{"formula": "Cu3TiO4", "sg": "P-1", "xc": "r²SCAN+U", "largest atomic moment [μB]": 0.62, "magnetisation [T]": 0.00, "lead of parallel spins over the best other order [meV per magnetic atom]": -2}
{"formula": "Ni₄Pt₅(301) surface", "sg": "I4/mmm", "case": "slab: large", "xc": "RPBE", "adsorption energy of H by RPBE [eV]": -0.38, "adsorption energy of O by RPBE [eV]": 0.85, "adsorption energy of H less that of O by RPBE [eV]": -1.23}
{"formula": "TaReC", "sg": "P4/nmm", "xc": "DFT (r2SCAN)", "calculated band gap [eV]": 0.0}
{"formula": "TlV₃S₆(001) surface", "sg": "Cm", "xc": "DFT (r2SCAN)", "surface energy [J/m²]": 0.1}
{"formula": "Ni3Al2", "sg": "I4/mmm", "xc": "DFT (r2SCAN)", "volume [Å³ per atom]": 11}
{"formula": "BiRhSn₆Ge₁₆O₄₈", "sg": "P1", "xc": "r²SCANh", "calculated band gap with spin-orbit coupling [eV]": 1.34, "density [g/cm³]": 5.19, "energy above competing phases [meV/atom]": 100}
{"formula": "Li₁₅FeO₇N", "sg": "Cm", "xc": "DFT (r2SCAN)", "density [g/cm³]": 2.43, "energy above competing phases [meV/atom]": 171, "cohesive energy [eV/atom]": 3.82}
{"formula": "LiCu3Ti4O12", "sg": "Im-3", "xc": "DFT (r2SCAN)", "largest atomic moment [μB]": 0.64, "size of the spin polarisation at Fermi level [%]": 0.00}